Computed values

With ωB97M-V/SMD//B3LYP-D4, we obtain for the second intermediate in the aqueous cleavage of the Hf-N bond of HfF3-NHHf(OH)3 (a cluster model of the oxidised surface of a nitride of Hf) by H2O2 (keeping its O-O bond) (3 further explicit waters, etchant at 1 mol/L, a path on which the metal first binds the new group; at this point: with the bond whole and a new group other than water on the metal) a Hf-N Wiberg bond order (bond to the leaving group) of 0.45, a central Hf atomic charge (IAO) of 1.79 e and a q_IAO(leaving N) of -1.00 e.